Computed values

With HSE06 on r2SCAN geometries, we obtain for an O atom (bonded to 2 In and 2 Zn; 2.95 Å from the defect) at interstitial H (charge -1; as a hydroxyl; nearest metals Zn at 2.4 Å, Ga at 2.4 Å, Zn at 2.7 Å, In at 3.1 Å and In at 3.3 Å) in amorphous InGaZnO4 (remark: such values missed their lab check; a learned potential made the glass; metals trap two of the electrons, and in HSE06 such forms are almost never as stable as charge +1; includes a lasting rearrangement of the glass) a C_Q (e²qQ/h) of ¹⁷O of -3.05 MHz.